Compound & Space group & Case & Functional & Remark & Result \\
\hline
ordinary Ge-Si bond near the interface of SiO$_{2}$ with Ge(001) & - & 0.2 Å into the amorphous SiO2 from interface 2, at a site bonded to 2 Ge + 1 O + 1 Si & TASK & one site in one model; one charge is only metastable; a lower state of another sort isn't counted; includes a wider rearrangement of the stack; the defect moves or rebonds away from this site; the same calculation in HSE06 missed its lab check & E$_{t}$ − E$_{v}$ (+1/0), Ge -0.98 eV \\
zircon-type HfSiO$_{4}$ & - & $\mathrm{Ti_{Hf}}$–$\mathrm{V_{Hf}}$ pair, charge -2 & r2SCAN meta-GGA & such values missed their lab check & ΔE$_{B}$(O 1s) w.r.t. perfect bulk (initial-state approx., 1 atom, 1.2 Å from defect center) -0.49 eV; ΔE$_{B}$(O 1s) w.r.t. perfect bulk (initial-state approx., 1 atom, 1.9 Å from defect center) 1.47 eV; oxygen 1s initial-state chemical shift in binding energy, referenced to the perfect lattice and averaged over the 2 atoms in the lower-valued of 2 distinct sets lying 2.6 Å from the centre of the defect -0.47 eV; initial-state O 1s core-level shift (CLS, binding-energy scale) from pristine bulk for one atom in the shell 2.6 Å from the defect center, higher in value of the shell's 2 site classes -0.22 eV; initial-state O 1s core-level binding-energy shift relative to the perfect crystal (single atom 2.8 Å from the defect center, lower value of the 2 inequivalent sites at that distance) -1.96 eV; initial-state O 1s core-level shift (CLS, binding-energy scale) from pristine bulk for one atom in the shell 2.8 Å from the defect center, higher in value of the shell's 2 site classes -1.75 eV \\
amorphous Y$_{2}$Si$_{2}$O$_{7}$ network & - & one H2O molecule, at one cell's lowest site, centred 2.49 Å from the nearest atom of the undisturbed glass, closest contact H to O 1.58 Å & PBE0-D3(BJ) on r2SCAN+rVV10 geometries & not checked against measurements; a learned potential made the glass; for the intact gas, which may also react with the glass & energy of solution from the gas phase (negative if energetically favourable) -1.62 eV \\
amorphous InGaZnO4 (cooled at 270 K/ps) & - & hydroxyl's O at interstitial H (charge +1) & HSE06 on r2SCAN geometries & such values missed their lab check; a learned potential made the glass; some sites include a lasting rearrangement of the glass & 6-site mean of the magnitude of C_Q = eQV_zz/h for O-17 bound to 1 In and 2 Zn 5.48 MHz \\
fluorinated rutile GeO2(110), with 5.6 terminal F and 5.6 bridging F per nm² & - & band of the symmetric Ge-F stretch of F bonded to two Ge (6 modes per cell), 1.1 nm² cell & DFT (PBEsol) & not checked against measurements & out-of-plane IR intensity per cell 61 km/mol \\
C2H4 adsorbed on bare Si0.5Ge0.5(100), with buckled dimers (p(2×2)) & - & coverage 0.82 per nm², intact & HSE06-D3//r2SCAN+rVV10 & the same calculation in r2SCAN+rVV10 missed its lab check; one random arrangement of the alloy & E$_{slab}$+ads − E$_{slab}$ − E$_{ads}$,free -1.83 eV \\
HfO$_{2}$ & - & primary O recoil, monoclinic baddeleyite structure, axes a < b < c, β = 99°, bonded to 4 Hf, 192-atom cell at 0 K, kicked about 3° off [100], 61° from pointing at a bonded neighbour, on a line that passes 1.1 Å from the O atom 2.8 Å ahead, one trajectory after a recoil of 42.8 eV & RPBE on r2SCAN geometries & not checked against measurements & highest potential energy of any trajectory frame, referenced to the ideal crystal 29.03 eV \\
rutile (TiO$_{2}$) & - & $\mathrm{Re_{Ti}}$ center, net spin 3 μB at charge 0 and 4 μB at charge -1 & HSE06 hybrid DFT & the spin is unsure; depends on the cell's size; the host also self-traps holes; from an extrapolated curve; such barriers missed their lab check, and real ones can be far lower & hole capture barrier E$_{b}$ (classical, CCD, initial charge state q = -1) 1.52 eV; Marcus activation energy for hole capture by the defect in charge state -1 1.58 eV \\
As dangling bond (backed by one As, one Ga and one In) with added Cl near the interface of Al$_{2}$O$_{3}$ on As-terminated In$_{0.5}$Ga$_{0.5}$As(001) & - & 1.3 Å into the In0.5Ga0.5As from interface 2, the lower As-terminated (001) face of In0.5Ga0.5As against Al2O3 & HSE06 hybrid DFT & one site in one model; the site was built around H, so may be tight; a lower structure may be missing; the passivant doesn't stay bonded at the defect; the defect moves or rebonds away from this site; not checked against measurements & passivation reaction energy relative to Cl$_{2}$ molecules, with the Fermi level at In$_{0.5}$Ga$_{0.5}$As midgap (negative if exothermic) -1.01 eV; passivation energy ΔE$_{pass}$ with HCl as precursor and 1/2 H$_{2}$ as by-product (negative = exothermic), E$_{F}$ at midgap of In$_{0.5}$Ga$_{0.5}$As -0.03 eV \\
(Ga, Ta) co-doped SrZrO$_{3}$ perovskite (1 Ga and 1 Ta on Zr sites per 8 f.u.) & - & lowest arrangement found, stress-free, space group P-1, pseudocubic axes a ≤ b ≤ c, single domain at 0 K and fixed strain & DFT-LDA & not checked against measurements & effective k value along c over ±1 MV/cm 39.6; field-induced polarization at 1 MV/cm along the c axis 3.42 μC cm⁻²; ESD at 1 MV/cm along c 1.70 J/cm³ \\
amorphous In-Ga-Zn-O (In:Ga:Zn = 3:2:1) & - & O atom (bonded to 3 In and 1 Zn; 3.47 Å from the defect) at an O vacancy (charge +2; the missing O was bonded to 1 In and 2 Ga; nearest metals In at 1.9 Å, Ga at 2.2 Å, Ga at 2.7 Å, Ga at 3.4 Å and Ga at 3.5 Å) & r2SCAN meta-GGA & not checked against measurements; a learned potential made the glass; includes a lasting rearrangement of the glass; without the cell's charged background, about 0.2 eV higher per unit of positive charge; with the core hole its sign may differ & initial-state O 1s binding energy relative to the average for oxygen in the defect-free film 0.28 eV; O 1s binding energy shift in the initial-state approximation, relative to the same atom without the defect -0.13 eV \\
wurtzite ZnO(0001) surface bearing 5.6 bridging OH groups per nm² & - & etch step *Zn + *OH + HF(g) + H2O(g) → *Zn-F + H2O(g) + H2O(g) (HF turning OH into H2O, with H2O as the proton's relay), 1.08 nm² cell & HSE06-D3(BJ)//r2SCAN+rVV10 & not checked against measurements; a higher saddle may lie on the way; other bonds change too; the polar slab has an unscreened field; the saddle covers only a later part of the step & reaction barrier relative to the initial structure of the pathway 0.39 eV; saddle-point energy relative to the separated-reactant asymptote -2.29 eV \\
gas-phase ligand exchange Mo((CH3)3CN)2(N(CH3)2)2 + SiH2Cl2 → Mo((CH3)3CN)2(N(CH3)2)Cl + SiH2ClN(CH3)2 & - & - & ωB97M-V//ωB97X-D3(BJ) & not checked against measurements & enthalpy barrier at 298 K with respect to the free reactants on the singlet potential energy surface -7.0 kJ mol⁻¹ \\
transition state of the gas-phase protolysis V(N(CH3)2)4 + N2H4 → V(N(CH3)2)3(NH2NH) + HN(CH3)2 & - & doublet path & ωB97X-D3(BJ) & - & incipient H–N bond distance 1.21 Å; Mayer bond order between the bond-forming H and N atoms 0.54 \\
Mo$_{3}$Si & Pm$\bar{3}$n & Ta diffusing interstitially & PBEsol on r2SCAN geometries & not checked against measurements & E$_{m}$ (3D) 1.99 eV; dissolution energy of Ta at the rate-limiting saddle point (reference: bulk tantalum) 9.22 eV; energy of the true interstitial relative to the lowest-energy configuration, in which it occupies a host site 1.47 eV; direct interstitial hopping barrier (no intermediate substitutional configuration) 0.97 eV \\
AlF* dissociation to Al* and F* on the Rh(100) surface & - & - & harmonic transition-state theory on RPBE//rev-vdW-DF2 & - & decadic logarithm of the forward rate coefficient in s⁻¹ at 200 °C -11.2; decadic logarithm of the forward rate coefficient in s⁻¹ at 300 °C -7.1; decadic logarithm of the forward rate coefficient in s⁻¹ at 400 °C -4.1; log₁₀(k_−1/s⁻¹), reverse step, per site with θ = 1 for each reacting adsorbate, T = 300 °C 9.8; reactive sticking coefficient at 300 °C (log10) 0.0 \\